Computed values

We ran r²SCAN on RbAgSc2S4 (space group P-6m2) and found that its volume is 21.9 Å³/atom.
We ran r2SCAN+D3(BJ) on InAlTe$_3$ (space group P2$_1$/m, no. 11) (+2.4% shear strain between [010] and [001]) (remark: without LO-TO splitting) and found that its top optical phonon is 398 cm-1.
We ran HSE06 on VO (space group P4/nmm) and found that its lowest optical phonon at the zone centre (negative if imaginary) is 28.68 cm⁻¹.
We ran HSE06 on cubic MnZrF$_6$ (+1% biaxial strain in the (001) plane) and found that its density is 3.022 g/cm³, its mean distance to the nearest neighbour is 2.025 Å, its shortest distance from F to its first shell of neighbours is 2.010 Å, its longest distance from F to its first shell of neighbours is 2.152 Å and its strain normal to the (001) plane is -0.345 %. As measured, unstrained MnZrF6 (cubic, ordered ReO3 type, Fm-3m) has a density of 3.177 g/cm³ (X-ray density).